We ran HSE06 on AuTiZn$_{2}$ (space group P4/mmm) and found that its formation energy is -0.20 eV per atom.
When Bi$_{3}$La$_{3}$SeTe$_{2}$Y$_{3}$ (space group Cm) (pressurized to 4 GPa) is calculated with r2SCAN, the volume is 30.1 Å³ per atom.
We ran PBEsol on BiRb$_{3}$Se$_{4}$ (space group I$\bar{4}$3m) and found that its theoretical smallest direct gap is 0.638 eV.
We ran MACE-MPA-0 (machine-learned potential) on BrInO$_{4}$P$_{2}$ (space group P4/mmm) and found that its formation energy is -1.01 eV per atom.
When tantalum arsenide (space group I4$_{1}$md) (uniaxial [001] strain of +1.5%) is calculated with SOGGA11, the volume is 18.1 Å³ per atom.
We ran r2SCAN on CsIn$_{2}$RbSe$_{4}$ (space group P$\bar{6}$m2) (in the unit cell of RbCsSc$_{2}$Se$_{4}$) and found that its lowest optical phonon at the zone centre (negative if imaginary) is 34.37 cm⁻¹, its mean electronic relative permittivity is 6.024 and its long-wavelength refractive index (mean over directions) is 2.454.
We ran r2SCAN on InO$_{6}$ScZn$_{3}$ (space group R3m) and found that its mean electron effective mass is 0.26 electron masses.
We ran PBEsol on copper germanium sulfide (space group Imm2) (uniaxial [001] strain of -1.2%) and found that its density of states within about 0.2 eV of the Fermi level is 0.102 states/eV per atom, its energy relative to the unstrained cell is 0.455 meV/atom and its uniaxial stress, positive in tension is -0.664 GPa.